According to r²SCAN+rVV10, Cu7AuIn4 [P2/m] (remark: doubtful: it includes the strain energy of another functional's geometry) has a formation energy of 0.0 eV/atom.
According to DFT-PBE, Ba4PbHf5O15 [P4/mmm] (remark: doubtful) has a formation energy of -3.2 eV/atom.
According to DFT-r2SCAN, CsPt2Se3 [R-3m] has a formation energy of -0.8 eV/atom.
At the DFT-PBEsol level, ordered Zr0.5Ti0.5Si [Pmmm] shows a formation energy of -0.6 eV/atom.
At the DFT (LDA) level, silver metaphosphate (AgPO3) [R3m] (remark: doubtful: it includes the strain energy of another functional's geometry) shows a formation energy of -1.4 eV/atom.
At the DFT-PBEsol level, CuZnO2 [P-4m2] shows a formation energy of -0.9 eV/atom.
According to PW91, Ni2SO [P4/mmm] (remark: doubtful) has a formation energy of -0.3 eV/atom.
At the rev-vdW-DF2 level, CuSnO2 [Pm] shows a formation energy of -0.9 eV/atom.
At the DFT-PBE level, Mo2WN3 [P-6m2] (remark: doubtful: it includes the strain energy of another functional's geometry) shows a formation energy of -0.3 eV/atom.
According to SCAN, Nb2Se5 [Pbam] (remark: doubtful: it includes the strain energy of another functional's geometry) has a formation energy of -0.5 eV/atom.
According to DFT-PBE, NaLaHf2S6 [Amm2] has a formation energy of -1.5 eV/atom.
According to PBE+D4, AuGaSeTe [P4/mmm] has a formation energy of -0.2 eV/atom.